Simulation summary

Cs3LiI4 (space group Cmcm) by r2SCAN+rVV10 → mean Bader basin volume V_Bader of Cs 41.2 Å^3, mean Bader basin volume V_Bader of Li 4.5 Å^3, mean Bader basin volume V_Bader of I 61.8 Å^3